Calculated properties

HSE06 + SOC run on L21 Ru2TiGe finished: undoped carriers of each sign (600 K) = 7.3e+16 per cm³, undoped carriers of each sign (900 K) = 1.7e+18 per cm³
r²SCAN + SOC run on α-silver orthovanadate (remark: The undoped crystal's own electrons and holes change the coefficient by 10 μV/K or more up to 10¹⁸ per cm³ at 900 K, and the second set's often at heavier doping and lower temperature too. Those values hang on the gap, and on giving electrons and holes the same relaxation time. r2SCAN usually makes a gap too narrow. HSE06 gives these bands a gap of 2.03 eV) finished: undoped carriers of each sign (600 K) = 4.5e+15 per cm³, undoped carriers of each sign (900 K) = 3.4e+17 per cm³
r²SCAN + SOC run on monoclinic Zn(NH3)2Se4 (space group P2_1) (remark: The undoped crystal's own electrons and holes change the coefficient by 10 μV/K or more up to 10¹⁸ per cm³ at 900 K, and the second set's often at heavier doping and lower temperature too. Those values hang on the gap, and on giving electrons and holes the same relaxation time. r2SCAN usually makes a gap too narrow. HSE06 gives these bands a gap of 1.80 eV) finished: undoped carriers of each sign (600 K) = 1.2e+15 per cm³, undoped carriers of each sign (900 K) = 1.4e+17 per cm³
r²SCAN + SOC run on monoclinic yttrium(III) selenide (Y2Se3) (space group C2/m) finished: undoped carriers of each sign (900 K) = 9.7e+15 per cm³
HSE06 + SOC run on D022 TaGa3 finished: undoped carriers of each sign (300 K) = 3.7e+20 per cm³, undoped carriers of each sign (600 K) = 4.5e+20 per cm³, undoped carriers of each sign (900 K) = 5.6e+20 per cm³
r²SCAN + SOC run on tetragonal cadmium germanium nitride (CdGeN2) (space group I-42d) (remark: The undoped crystal's own electrons and holes change the coefficient by 10 μV/K or more up to 10¹⁸ per cm³ at 900 K, and the second set's often at heavier doping and lower temperature too. Those values hang on the gap, and on giving electrons and holes the same relaxation time. r2SCAN usually makes a gap too narrow. HSE06 gives these bands a gap of 2.03 eV) finished: undoped carriers of each sign (900 K) = 4.1e+16 per cm³
r²SCAN + SOC run on Cd2P3I (space group C2/c) finished: undoped carriers of each sign (900 K) = 1.5e+16 per cm³
r²SCAN + SOC run on tetragonal Mg3AsN (space group P4/mbm) finished: undoped carriers of each sign (900 K) = 3.3e+14 per cm³